DFT results

Q: What does r2SCAN give for monoclinic Sr2Ac3PaN6 (space group C2/m)?
A: The number of electrons in occupied 5f states per Pa atom is 1.5, the band center ε_5f − E_VBM of occupied Pa states is -1.08 eV, the number of electrons in occupied 2p states per N atom is 4.1 and the band center ε_2p − E_VBM of occupied N states is -1.38 eV.

Q: What does r2SCAN give for tetragonal CeOs2Si2 (space group I4/mmm)?
A: The number of electrons in occupied 3p states per Si atom is 2.7 and the EF-referenced center of mass of the occupied Si 3p partial DOS is -3.80 eV.

Q: What does r2SCAN+rVV10 give for C6H8N2O2S (space group P-1)?
A: The number of electrons in occupied 2p states per N atom is 3.3, the band center ε_2p − E_VBM of occupied N states is -5.84 eV, the number of electrons in occupied 3p states per S atom is 4.3 and the band center ε_3p − E_VBM of occupied S states is -1.27 eV.

Q: What does r2SCAN give for Mg2ZnAl (space group Amm2)?
A: The number of electrons in occupied 3d states per Zn atom is 10, the EF-referenced center of mass of the occupied Zn 3d partial DOS is -7.75 eV, the number of electrons in occupied 3p states per Al atom is 3.4 and the EF-referenced center of mass of the occupied Al 3p partial DOS is -3.06 eV.

Q: What does r2SCAN give for CdTcO4Cl (space group C2/m)?
A: The number of electrons in occupied 4d states per Cd atom is 9.9, the band center ε_4d − E_VBM of occupied Cd states is -6.36 eV, the number of electrons in occupied 4d states per Tc atom is 4.2, the band center ε_4d − E_VBM of occupied Tc states is -5.13 eV, the number of electrons in occupied 2p states per O atom is 4.7 and the band center ε_2p − E_VBM of occupied O states is -2.85 eV.

Task: estimate the r2SCAN result for monoclinic YMgCu (space group C2/m).
Answer: number of electrons in occupied 4d states per Y atom 2.4, EF-referenced center of mass of the occupied Y 4d partial DOS -1.76 eV, number of electrons in occupied 3d states per Cu atom 9.7 and EF-referenced center of mass of the occupied Cu 3d partial DOS -3.39 eV

Task: estimate the r2SCAN result for rhombohedral PbZnF6 (space group R-3).
Answer: number of electrons in occupied 2p states per F atom 5.6 and band center ε_2p − E_VBM of occupied F states -2.08 eV

Task: estimate the r2SCAN+U result for tetragonal CaLaMo2O8 (space group I-4).
Answer: number of electrons in occupied 5d states per La atom 1.1, band center ε_5d − E_VBM of occupied La states -5.30 eV, number of electrons in occupied 4f states per La atom 0.2, band center ε_4f − E_VBM of occupied La states -4.22 eV, number of electrons in occupied 4d states per Mo atom 3.4 and band center ε_4d − E_VBM of occupied Mo states -6.09 eV